ordered Mg0.5Zn0.5Ga3 (space group P4/mmm) was studied in AM05, where its density of states within about 0.4 eV of the Fermi level equals 0.366 states/eV per atom.
Within r2SCAN, Al_B^{0} in InAl2BP4 (space group Cm) (supercell size: 32 atoms) is found to have a mean outward shift of the defect site's first shell of neighbours of 0.233 Å and a largest shift of a host atom of 0.285 Å.
The (10-10) surface plane of Sc6MnAs2 (space group P-62m) (12.5-Å-thick slab) was studied in PBEsol, where its density of states within about 0.2 eV of the Fermi level equals 0.885 states/eV per atom.
Ga2Al4As5Sb (space group R3) was studied in CAM-B3LYP, where its calculated widest gap near the Fermi level equals 3.980 eV and its calculated gap between filled and empty levels equals 3.980 eV.
Within optB86b-vdW, NbRu3Ni2Al4 (space group Amm2) (remark: doubtful: it includes the strain energy of another functional's geometry) is found to have a formation energy of -0.60 eV per atom.
Within PBEsol, the (010) surface plane of CdSnAsSb (space group Cc) (4.5-Å-thick slab) is found to have a calculated smallest direct gap of 0.960 eV.
Within HSE06@PBE, V_Se^{0} in Ge3SSeTe (space group Cm) (supercell size: 24 atoms) is found to have a calculated widest gap near the Fermi level of 0.557 eV and a calculated gap between filled and empty levels of 0.557 eV.
The (110) surface plane of VO2 (space group Cmcm) (4.7-Å-thick slab) was studied in WC (remark: doubtful: it includes the strain energy of another functional's geometry), where its surface energy equals 0.58 J/m².
Within AM05, V_Au^{0} in Ta3Au (space group P4/mmm) (32-atom simulation cell, Ta-rich chemical potentials) (remark: doubtful: it includes the strain energy of another functional's geometry) is found to have a formation energy of 2.64 eV.
Fe_Co (site 1 of 5) in Mn3Co5Ni2 (space group P4mm) (with 20% iron) was studied in PBEsol+SOC (remark: not the ground state; doubtful), where its net spin moment of the cell equals 9.092 μB.
The (11-20) surface plane of PbRuTeO6 (space group P312) (5.3-Å-thick slab) was studied in HSE06, where its net magnetic moment equals 0.00 μB per atom.
Within r2SCAN, CdAc2O4 (space group Fmmm) is found to have a calculated band gap of 1.13 eV.
Within r2SCAN, ordered AlP0.5Sb0.5 (space group R-3m) is found to have a density of states within about 0.4 eV of the Fermi level of 0.316 states/eV per atom.
Within r2SCAN-L, CoCuAl12 (space group Cmmm) is found to have a density of states within about 0.4 eV of the Fermi level of 0.385 states/eV per atom.
Within AM05, Cd substituting for Y (site 1 of 3) in monoclinic Y2O3 (space group C2/m) (1 in 18) (remark: doubtful: it includes the strain energy of another functional's geometry) is found to have a substitution energy of 8.08 eV.
Within TM, purple plague (AuAl2) (space group Fm-3m) is found to have a density of states within about 0.4 eV of the Fermi level of 0.297 states/eV per atom.
NaGeP (space group P3m1) was studied in r2SCAN, where its lattice constant a equals 3.637 Å and its lattice constant c equals 5.686 Å.
V_O^{0} in MnS2O6F2 (space group P-3) (vs. pure elements, 33 atoms/cell) was studied in LDA (remark: doubtful: it includes the strain energy of another functional's geometry), where its formation energy equals 2.77 eV.
Al_Ir^{0} in RuIrNi2Al4 (space group R-3m) (supercell size: 32 atoms) was studied in AM05, where its density of states within about 0.4 eV of the Fermi level equals 0.456 states/eV per atom.
Ba2CuSi2O7 (space group P-42_1m) was studied in HSE06, where its calculated band gap equals 3.55 eV.
Zr_Sn^{0} (6-fold site) in ZrCuSn (space group P31m) (supercell size: 27 atoms) was studied in PBEsol, where its density of states within about 0.4 eV of the Fermi level equals 0.583 states/eV per atom.
MoSTe (space group Imm2) was studied in r2SCAN, where its calculated band gap equals 0.86 eV.
A (100) thin film of K2CdSiTe4 (slab thickness of about 13 Å, indexed in the ordered cell, Te atoms nearest the surface replaced with Se) was studied in rVV10, where its electron affinity equals 3.82 eV.
Within r2SCAN, a sheet of TaWReS6 (space group Cm) (2 layers) is found to have a calculated smallest direct gap of 1.387 eV.
Au2SiTe4 (space group I-42m) was studied in HISS, where its density of states within about 0.2 eV of the Fermi level equals 0.547 states/eV per atom.
Within AM05, Ag5Cu2 (space group R-3m) is found to have a density of states within about 0.2 eV of the Fermi level of 0.272 states/eV per atom.
RuPdGa2 (space group P4/mmm) was studied in PET-MAD-S 1.6 (machine-learned potential), where its bulk modulus equals 177 GPa.
Within r2SCAN, AgInTe2 (space group P2_1) is found to have a formation energy of -0.34 eV per atom. Experimentally, AgInTe2 (I-42d) has a formation enthalpy of -123 kJ/mol.
The (100) surface plane of Na2CrO4 (space group I-42m) (8.3-Å-thick slab) was studied in PBEsol, where its electron affinity equals 4.25 eV.
A neutral Zr interstitial in HfZr3 (space group Pmm2) (32-atom cell) was studied in r2SCAN (remark: doubtful: the result may have an error that comes from the set-up or the analysis), where its largest shift of a host atom equals 1.811 Å.
Ca3Pd2In3Ge (space group P-62m) was studied in SevenNet-0 (machine-learned potential), where its volume equals 23.8 Å³ per atom.
V_Al^{0} in LaAlGeO5 (space group C2/c) (vs. pure elements, 48 atoms/cell) was studied in HSE06 (remark: doubtful: it includes the strain energy of another functional's geometry), where its formation energy equals 12.45 eV.